{"formula": "Mg4Cu5Zn", "sg": "P4/mmm", "xc": "SevenNet-0 (machine-learned potential)", "elastic constant C44 [GPa]": 39.77, "Poisson's ratio (Hill average)": 0.369, "longitudinal speed of sound in a polycrystal [km/s]": 4.508, "transverse speed of sound in a polycrystal [km/s]": 2.054, "elastic Debye temperature [K]": 279.4}
{"formula": "CaAgF4", "sg": "I41/a, No. 88", "xc": "DFT-PBEsol", "elastic constant C44 [GPa]": 17.79, "Poisson's ratio (Hill average)": 0.348, "longitudinal speed of sound in a polycrystal [km/s]": 4.609, "transverse speed of sound in a polycrystal [km/s]": 2.223, "elastic Debye temperature [K]": 311.1}